Simulation summary

When (In + Mo)-doped rutile TiO2 (8-f.u. cell, Ti sites substituted with 2 In and 1 Mo) (lowest arrangement found, stress-free, space group Imm2, the ideal rutile cell's axes a ≤ b) is calculated with DFT-PBEsol (remark: the same calculation in PBEsol on the r2SCAN+rVV10 structure missed its lab check), the optical relative permittivity parallel to a is 5.83, the clamped-ion permittivity along the b axis is 5.83 and the ε_∞ (E ∥ c) is 6.54.
We ran PBE0-D3(BJ)//ωB97X-D3(BJ) on the gas-phase ion-pair formation e⁻ + ZrMeCl → ZrMe⁺ + Cl⁻ + e⁻ (remark: not checked against measurements; a ground state's spin is unsure) and found that its E_th (thermochemical, 0 K) is 7.86 eV.
When the gas-phase dissociative ionization e⁻ + Si(SiCl3)Cl2 → Si(SiCl3)Cl⁺ + Cl + 2 e⁻ is calculated with B2GP-PLYP-D3(BJ)//ωB97X-D3(BJ) (remark: not checked against measurements), the E_th (thermochemical, 0 K) is 11.86 eV.
We ran PBE0-D3(BJ) on r2SCAN+rVV10 geometries on the reaction Si-O + HCl → Si-Cl + H-O of one molecule with one Si-O bond in Si2N2O with an amorphous structure (mean over 2 typical bonds) (remark: barely checked against measurements; a learned potential made the glass; probably about 0.2 eV too low, to judge by coupled cluster on molecules; many such bonds gave no path; the molecule may have easier ways to react; at some sites the attacked bond doesn't fully break) and found that its reaction barrier measured from the free molecule and the empty glass is 2.93 eV and its energy barrier relative to the most stable pre-reaction complex at the bond is 2.06 eV.